First-principles data

ZnO [P42/mnm], carriers: electrons by PBEsol, with HSE06's band energies => μ<sub>e</sub> (best axis, full e–ph matrix elements) 470 cm²/(V s), μ<sub>e</sub> ⊥ c (tetragonal, trigonal or hexagonal) 370 cm²/(V s), electron mobility along [001] (tetragonal) or [0001] (trigonal or hexagonal) 470 cm²/(V s), μ(m*<sub>DOS</sub>/m<sub>0</sub>)^(3/2) for electrons 54 cm²/(V s), momentum relaxation time τ<sub>m</sub> of electrons 63 fs, magnitude of the Seebeck coefficient at an electron concentration of 10¹⁸ cm⁻³ in that model 270 μV K⁻¹
CsGeTaS<sub>5</sub> [P-1, No. 2] by r2SCAN+rVV10 => formation energy from the elements -1.03 eV per atom
chalcopyrite MgSnP<sub>2</sub> by r2SCAN, of the electrons alone => index of refraction (n) 2.852, n<sub>max</sub> − n<sub>min</sub> 0.102
TiIrSn<sub>4</sub> [P4/nbm, No. 125] by GGA-PBEsol (remark: the magnetic order is undecided) => total magnetic moment per atom 0.09 μB per atom
SrMgSi [Pnma, No. 62] by r2SCAN with independent particles and r2SCAN's gap, at long wavelengths => IPA birefringence Δn(0) in the static limit 0.345, n(0) (IPA) 4.07
La<sub>3</sub>Pt<sub>4</sub>Zn<sub>4</sub> [Immm, No. 71] by r²SCAN => density 10.79 g cm⁻³, formation energy with respect to competing phases -20 meV per atom, cohesive energy 4.64 eV per atom, density of states at the Fermi level 0.49 per eV per atom
BeP2N4 [I-4] by HSE => total magnetic moment per atom 0.00 μB per atom
cubic carnegieite NaAlSiO<sub>4</sub> by r2SCAN+rVV10 => formation energy from the elements -2.98 eV per atom; vs lab value: NaAlSiO4 (carnegieite): formation enthalpy = -2104.3 kJ/mol (298 K)
LiNi<sub>3</sub>N [Pm-3m, No. 221] by r²SCAN => rms group velocity of electrons at the Fermi energy 2.64 10⁵ m/s, ω_p²(majority spin) − ω_p²(minority spin) -1.1 eV²
ordered SrIn<sub>2.5</sub>Al<sub>0.5</sub> [P4/mmm, No. 123], wavelength: 532, thickness: 10 by PBEsol, from the optical spectrum => free-carrier plasma energy 6.19 eV
AcSbTe [I4/mmm, No. 139] by rev-vdW-DF2 => formation energy from the elements -1.27 eV per atom
alpha-Bi<sub>2</sub>O<sub>2</sub>(SeO<sub>3</sub>) by HSE => total magnetic moment per atom 0.00 μB per atom